Computed values

Task: estimate the DFT-r2SCAN result for an In atom (bonded to 5 O; 2.65 Å from the defect) at interstitial H (charge +1; as a hydroxyl; nearest metals In at 2.6 Å, In at 2.7 Å, In at 2.7 Å, Zn at 2.8 Å and Ga at 3.2 Å) in amorphous InGaZnO_x (In/Ga/Zn molar ratio 2/1/1) (remark: not checked against measurements; a learned potential made the glass; without the cell's charged background, about 0.2 eV higher per unit of positive charge; with the core hole its sign may differ).
Answer: In 1s BE shift (initial state only) vs. mean In BE of the defect-free film 0.66 eV and In 1s binding energy shift in the initial-state approximation, relative to the same atom without the defect 0.40 eV

Task: estimate the PBEsol at r2SCAN's lattice result for nitrogen at an interstitial site in diamond cubic Si in Fd$\bar{3}$m (charge -1, C2 symmetry, local vibrational mode: the highest of 2, an asymmetric Si-N-Si stretch).
Answer: harmonic mode frequency ω (64-site supercell, Brillouin zone sampled at one point) 1115 1/cm

Task: estimate the DFT-r2SCAN result for an O atom (bonded to 4 In; 3.51 Å from the defect) at an O vacancy (charge 0; the missing O was bonded to 3 In and 1 Ga; nearest metals In at 1.5 Å, In at 2.1 Å, In at 2.4 Å, Ga at 2.8 Å and In at 3.7 Å) in amorphous InGaZnO4 (cooled at 270 K/ps) (remark: such values missed their lab check; a learned potential made the glass).
Answer: ¹⁷O quadrupolar coupling constant C_Q -2.17 MHz and quadrupolar asymmetry 0.48

Q: What does rev-vdW-DF2 give for the reaction CCHCHO* → CCHCO* + H* on Co(0001) (remark: this method missed its lab check)?
A: The activation barrier relative to the adsorbed reactant is 0.48 eV.

Task: estimate the RPBE result for self-diffusion in bulk Rh (remark: the same calculation in r2SCAN missed its lab check).
Answer: E$_f$(V_Rh) 1.70 eV and SIA formation energy of Rh 6.00 eV

Q: What does HSE06-D3//r2SCAN+rVV10 give for H2O adsorbed on α-quartz SiO2(10-10) with 7.6 vicinal silanols per nm² (molecular adsorption, coverage 0.76 nm⁻²) (remark: the same calculation in r2SCAN+rVV10 missed its lab check)?
A: The adsorption energy (negative if bound) is -0.62 eV.

Q: What does scalar-relativistic CCSD(T) give for the isolated neutral In–Ba diatomic system (lowest potential curve found, separated-atom asymptote set to zero) (remark: not checked against measurements)?
A: The interaction energy at a separation of 1 Å is 309.4 eV, the interaction energy at a separation of 1.1 Å is 201.5 eV, the interaction energy at a separation of 1.2 Å is 135.0 eV, the interaction energy at a separation of 1.3 Å is 92.74 eV, the interaction energy at a separation of 1.4 Å is 64.91 eV and the interaction energy at a separation of 1.5 Å is 45.96 eV.

Task: estimate the DFT (LDA) result for antipolar orthorhombic (Pbca) Hf$_{0.5}$Zr$_{0.5}$O$_2$ doped with 6.25 cat.% Ga, charge-compensated by oxygen vacancies on 1.56% of the O sites (epitaxially strained to the (111) plane of the polar phase at -1% biaxial strain, in its own lowest-energy orientation, single Hf$_{15}$Zr$_{15}$Ga$_2$O$_{63}$ SQS) (remark: not checked against measurements).
Answer: shortest axis of the pseudocubic unit cell 4.942 Å, pseudocubic lattice parameter b$_{pc}$, with a$_{pc}$ ≤ b$_{pc}$ ≤ c$_{pc}$ 4.998 Å and longest edge of the pseudocubic cell 5.156 Å